Ag$_{3}$AuSn$_{4}$Sb$_{4}$ in Pc by DFT (r2SCAN) (remark: doubtful: it includes the strain energy of another functional's geometry) => ΔH$_{mix}$ relative to AuSnSb (Pbca) and AgSnSb (Pbca) 32.31 meV per atom